compound; case; theory; remark; change in adsorption energy from the clean surface (positive if weaker) [eV]
AlH3(N(CH3)3) adsorbed on Ru(0001) precovered with 3.1 Me-amd per nm²; 1.59 nm² cell, Me-amd: N,N'-dimethylacetamidinate; rev-vdW-DF2; "this method missed its lab check on clean surfaces; it may split as it lands; the clean surface's cell may differ in width"; 1.92
(CH3)2NNH2* on Ir(111) at an acac precoverage of 3.1 nm⁻²; 1.61 nm² cell, acac: acetylacetonate; r2SCAN+rVV10//rev-vdW-DF2; "the same calculation in rev-vdW-DF2 missed its lab check on clean surfaces; the layer has a lower arrangement that the search missed; the search may have missed a lower arrangement of the layer; the clean surface's cell may differ in width; it binds differently on the clean surface"; 1.67
Mo(N(CH3)2)4 adsorbed on Mo(321) precovered with 6.6 CO per nm²; A = 1.67 nm²; rev-vdW-DF2; "this method missed its lab check on clean surfaces; the layer rearranges into a higher form than its reference, and a lower one may exist; an adsorbed state may be short-lived"; 1.43